DFT results

| crystal | space group | functional | K0 [GPa] |
|---|---|---|---|
| ZnBeS₂ | Pmn2₁, #31 | DFT (PBEsol) | 87 |
| stannite CdAg₂GeSe₄ | - | PET-OMAD-S (machine-learned potential) | 54 |
| AuK₂I | Fm-3m, #225 | DFT (PBEsol) | 16 |
| ZrSnNa₂Se₃S | Pm, #6 | DFT (PBEsol) | 40 |
| InNi₂Pd | P4/mmm, #123 | MACE-MPA-0 (machine-learned potential) | 139 |
| hR24-tungsten triboride | - | SevenNet-0 (machine-learned potential) | 287 |
| Cd₃Nb | Pm-3m, #221 | DFT (PBEsol) | 113 |
| SrPt₂SiAl | I-4m2, #119 | DFT (PBEsol) | 109 |
| Pb₆Se₅Te | C2/m, #12 | PET-OMAD-S (machine-learned potential) | 46 |
| K2Li2SnSe4 | C2/m | PET-OMat-S (machine-learned potential) | 26 |
| NiSc₂Mg₂ | I4/mmm, #139 | DFT (PBEsol) | 60 |
| ordered Cs₁.₅Na₀.₅WO₄ | P-3m1, #164 | DFT (PBEsol) | 26 |
| MoV | Pm-3m, #221 | DFT-LDA | 257 |
| InCuPd₄ | P3m1, #156 | DFT (PBEsol) | 158 |
| Ag₃NaBr₃I | P4/mmm, #123 | SG4 | 39 |
| Mg5PdIn | P4/mmm | PET-MAD-S 1.6 (machine-learned potential) | 50 |
| ordered Ta₂W₀.₅Mo₀.₅ | P4/mmm, #123 | PET-OMat-S (machine-learned potential) | 210 |
| CdHg2MgS4 | Cm | MACE-MPA-0 (machine-learned potential) | 50 |
| Ca₄N₂HI | R-3m, #166 | DFT (PBEsol) | 55 |
| Al₃P₂As | P-4m2, #115 | GFN1-xTB (tight binding) | 69 |
| Hf4CN3 | I4/mmm | PET-OMat-S (machine-learned potential) | 250 |
| AgLa₂Si | Fm-3m, #225 | DFT (PBEsol) | 65 |
| ordered HgS₀.₅Se₀.₂₅Te₀.₂₅ | R3m, #160 | PET-MAD-S 1.6 (machine-learned potential) | 46 |
| MoCr₃Ti₂ | R-3m, #166 | HSE06 hybrid DFT | 221 |
| Sr2PtCuAs2 | P-6m2 | DFT (PBEsol) | 73 |
| Zn₂Ni₃Ti | P4/mmm, #123 | DFT (PBEsol) | 170 |
| PbCa₂Te₃ | P-3m1, #164 | DFT (PBEsol) | 42 |
| HgZn3SeTe3 | R3m | SevenNet-l3i5 (machine-learned potential) | 42 |
| Zn₄ZrY | F-43m, #216 | DFT (PBEsol) | 95 |
| AlZr₂HfC₄ | Pmmm, #47 | PET-OMAD-S (machine-learned potential) | 211 |
| PdCuBa₄O₆ | C2/m, #12 | PET-OMat-S (machine-learned potential) | 83 |
| ordered In₀.₈Ga₀.₂Sb | Imm2, #44 | DFT (PBEsol) | 44 |